Calculated properties

Task: estimate the ωB97M-V/SMD//B3LYP-D4 with no outer waters result for the [Ga(CH<sub>2</sub>N<sub>5</sub>)(CH<sub>3</sub>N<sub>5</sub>)(OH)<sub>2</sub>(H<sub>2</sub>O)] species in an aqueous medium (trigonal bipyramidal, singlet, ligand bound by 2 ring N, protonated at ring N; ligand, in any protonation state: 5-aminotetrazolate).
Answer: lowest Wiberg bond order from Ga to the ligand's ring N 0.42, highest Wiberg bond order from Ga to the ligand's ring N 0.48, smallest WBI between Ga and coordinated OH⁻ 0.67, maximum Ga–OH Wiberg bond index 0.69 and Wiberg bond index between gallium and the aqua ligand 0.26